First-principles data

orthorhombic Y<sub>2</sub>Ni<sub>2</sub>Al(100) surface in Immm, film thickness 8.3 Å by DFT-PBEsol → average DOS within approximately ±0.2 eV of the Fermi level 0.882 states/eV per atom
hexagonal ordered Cd<sub>0.5</sub>Zn<sub>0.5</sub>(11-20) surface in P-6m2, film thickness 8.7 Å by PW91 → average DOS within approximately ±0.2 eV of the Fermi level 0.410 states/eV per atom
rhombohedral Mg(0001) surface in R-3m, film thickness 13.1 Å by DFT (LDA) → average DOS within approximately ±0.2 eV of the Fermi level 0.419 states/eV per atom
WGe2 in I4/mmm, (001) surface, 12.3 Å film by DFT (r2SCAN) → average DOS within approximately ±0.2 eV of the Fermi level 0.594 states/eV per atom
monoclinic TiTaSi<sub>4</sub>(010) surface in P2<sub>1</sub>/m, film thickness 5.3 Å by DFT (LDA) → average DOS within approximately ±0.2 eV of the Fermi level 0.484 states/eV per atom
Hf3TaS3Se5 in Pm, sheet, 1 layer by MS2 → average DOS within approximately ±0.2 eV of the Fermi level 0.292 states/eV per atom
fcc Co by DFT-PBEsol (remark: doubtful) → average DOS within approximately ±0.2 eV of the Fermi level 2.088 states/eV per atom, mean magnitude of the group velocity on the Fermi surface 3.232 10⁵ m/s
eta-Hf3N2 in R-3m by DFT-PBEsol → average DOS within approximately ±0.2 eV of the Fermi level 0.341 states/eV per atom
tetragonal Ru<sub>2</sub>PtNi<sub>2</sub>Al<sub>5</sub> in P4/mmm by DFT (r2SCAN) → average DOS within approximately ±0.2 eV of the Fermi level 0.392 states/eV per atom
rhombohedral PbSi<sub>7</sub> in R3m by r²SCAN+SOC → average DOS within approximately ±0.2 eV of the Fermi level 0.115 states/eV per atom
rhombohedral TaS<sub>2</sub> in R-3m, 2D sheet, layer count 2 by PBE+D3(BJ) → average DOS within approximately ±0.2 eV of the Fermi level 0.487 states/eV per atom
monoclinic NiAl<sub>5</sub>(100) surface in C2/m, film thickness 20.0 Å by DFT-PBEsol → average DOS within approximately ±0.2 eV of the Fermi level 0.394 states/eV per atom